{"formula": "an O vacancy with added 2 F near the interface of amorphous HfO2 on amorphous In2O3", "case": "0.0 Å into the amorphous HfO2 from interface 1", "xc": "HSE06 hybrid DFT", "remark": "one site in one model", "net magnetic moment (spin only) in charge state 0 [μB]": 0.00}
{"formula": "4H-SiC", "sg": "P63mc", "case": "vanadium (V, which isn't a vacancy) on Si's site next to interstitial H, 4H polytype, charge 0, Cs symmetry", "xc": "PBEsol at r2SCAN's lattice", "H–C bond length at the defect [Å]": 1.141}
{"formula": "OH(ads) layer on HfSi(210) (Si-term., b < c < a)", "case": "A = 1.07 nm²", "xc": "optB88-vdW//rev-vdW-DF2", "remark": "not checked against measurements; the surface itself rearranges; at best metastable in rev-vdW-DF2", "mean energy of formation per adsorbate from H2O(g) and H2(g) at 13.1 per nm² [eV]": -1.03, "mean energy of formation per adsorbate from H2O(g) and H2(g) at 15.0 per nm² [eV]": -1.01}
{"formula": "monoclinic P21/c ZrO2 with 6.25% cation-site Sc doping and 1.56% of O sites vacant for charge compensation", "case": "epitaxial constraint: polar phase (001), biaxial strain +1%, orientation of lowest energy for this phase, 1 SQS, Zr30Sc2O63", "xc": "DFT (PBEsol)", "remark": "not checked against measurements", "relative energy (polar Pca2_1 film = 0) [meV per formula unit]": -51.0}
{"formula": "the reaction CH* → C* + H* on Co/Si-terminated CoSi2(110)", "xc": "harmonic transition-state theory on RPBE//rev-vdW-DF2", "log10 kf(200 °C) in s⁻¹": -5.2, "log10 kf(300 °C) in s⁻¹": -1.9, "log10 kf(400 °C) in s⁻¹": 0.4, "lg(k_rev/s⁻¹) at 300 °C, site-normalised, unit coverages": 5.7}
{"formula": "Co + Ta system (two neutral atoms in free space)", "case": "lowest electronic state obtained, classical binary collision, repulsive part of the potential only, tantalum on cobalt at rest, incident energy in the lab frame", "xc": "scalar-relativistic r2SCAN", "remark": "not checked against measurements", "Sn(E = 407 eV) [eV Å²]": 580, "Sn(E = 1221 eV) [eV Å²]": 1170, "Sn(E = 4070 eV) [eV Å²]": 2310, "Sn(E = 12211 eV) [eV Å²]": 3890}
{"formula": "amorphous In-Zn oxide (In:Zn = 1:3)", "case": "Zn atom (bonded to 4 O; 3.91 Å from the defect) at an O vacancy holding one H (charge -1; as H on metal; the missing O was bonded to 1 In and 3 Zn; nearest metals Zn at 2.0 Å, Zn at 2.1 Å, Zn at 2.4 Å, In at 2.5 Å and Zn at 3.1 Å)", "xc": "r2SCAN meta-GGA", "remark": "not checked against measurements; a learned potential made the glass; it may ionize in a larger cell; metals trap two of the electrons, and in HSE06 such forms are almost never as stable as charge +1; includes a lasting rearrangement of the glass; without the cell's charged background, about 0.2 eV higher per unit of positive charge; with the core hole its sign may differ", "initial-state Zn 1s binding energy relative to the average for zinc in the defect-free film [eV]": -0.06, "initial-state ΔBE(Zn 1s) vs. the same atom without the defect [eV]": 0.18}
{"formula": "surface reaction Al(CH3)3Cl_ads → Al(CH3)2Cl_ads + CH3_ads over Rh(111)", "xc": "optB88-vdW//rev-vdW-DF2", "remark": "this method puts whole depositions too far uphill; a pose with a barely broken bond is lower", "reaction energy E_rxn, non-interacting separate adsorbates [eV]": -1.04}
{"formula": "InP (indium monophosphide)", "case": "S_P, N_defect = 1e20 cm^-3, charge state +1, free-carrier scattering omitted", "xc": "r2SCAN + T-matrix and Boltzmann transport", "remark": "this method missed its lab check on dopants that give free carriers; the defect's scattering is probably a little low", "lattice thermal conductivity at 300 K with defect scattering from force-constant changes only [W/(m·K)]": 45.7}
{"formula": "MoN", "sg": "Pnma", "case": "Co migration by the interstitial mechanism, axes b < c < a", "xc": "HSE06 on r2SCAN geometries", "remark": "not checked against measurements; the perfect host can distort, which makes this less sure; a hybrid on so coarse a k-mesh is unreliable in a metal", "energy barrier for migration parallel to [010] [eV]": 3.04}
{"formula": "reaction Rh(hfac)(CO)2(g) → Rh(s) + 15/4 C(s) + 5/4 CF4(g) + 2 CO2(g) + HF(g)", "case": "hfac: hexafluoroacetylacetonate", "xc": "rev-vdW-DF2", "remark": "this method missed its lab check, putting depositions too far uphill", "electronic energy of reaction [eV]": -3.29, "Gibbs reaction energy at 200 °C, all gases at 1 bar each [eV]": -5.35, "Gibbs reaction energy at 300 °C, all gases at 1 bar each [eV]": -5.74, "Gibbs reaction energy at 400 °C, all gases at 1 bar each [eV]": -6.13}
{"formula": "gaseous bis(N,N'-diisopropylacetamidinato)magnesium (Mg(iPr-amd)2)", "case": "C atom (bonded to 2 N and C; one of 2 alike), isolated molecule", "xc": "r2SCAN ΔSCF on r2SCAN+rVV10 geometries", "remark": "its lab check passed, but lacked some of these elements", "C 1s core ionization energy (vacuum-level reference, calibrated using one measured peak) [eV]": 291.63, "ΔEB(C 1s) relative to C bound to 4 H in CH4(g) [eV]": 0.79, "C 1s initial-state shift vs. C bound to 4 H in CH4(g) [eV]": 2.26, "screening contribution to the C 1s binding energy shift with respect to C bound to 4 H atoms in gaseous CH4 [eV]": -1.47}